Calculated properties

When a substrate-free Hf$_{0.5}$Zr$_{0.5}$O$_2$ film with a thickness of 8 cation layers, cut parallel to the (011) plane of the polar Pca21 crystal (polar axis c, Hf and Zr in alternate planes, with 2 H2O taken up on each face per 37 Å² cell) is calculated with PBEsol on r2SCAN+rVV10 geometries (remark: the same calculation in r2SCAN+rVV10 missed its lab check; includes the effect of the field from its faces' net charge; it may have no barrier to the lower form; rough, as the bare film leaves this phase; only metastable), the E$_{ads}$ per H$_2$O on the clean slab (negative if exothermic) is -1.139 eV.
We ran r2SCAN on r2SCAN+rVV10 geometries on a substrate-free ZrO$_2$ film with a thickness of 8 cation layers, cut parallel to the (001) plane of the polar Pca21 crystal (polar axis c, with 2 H2O taken up on each face per 27 Å² cell, faces named by its polarization as cut) (remark: the same calculation in r2SCAN+rVV10 missed its lab check; the film left that phase as it relaxed, and what it became depends on the search; rough, as the bare film leaves this phase) and found that its E$_{ads}$ per H$_2$O on the clean slab (negative if exothermic) is -1.392 eV.